Computed values

When thermal ALD of Cu on Cu(111) from [Cu(iPrNC(CH3)NiPr)]2 and CH3CH(CH3)OH, in that order (doses: 10 Pa for 2 s then 100 Pa for 10 s, with 5 s purges, iPr-amd: N,N'-diisopropylacetamidinate) is calculated with a mean-field microkinetic model on rev-vdW-DF2 (worse than guessing on published processes) (remark: this model missed its lab check; the precursor already loosens a ligand as it lands; the model has no sink for the precursor's carbon, so any that stays limits growth; unlimited, CVD-like growth from an endless supply of gas, with solid C favoured), the net Cu growth per cycle (400 °C) is 21000 atoms/nm².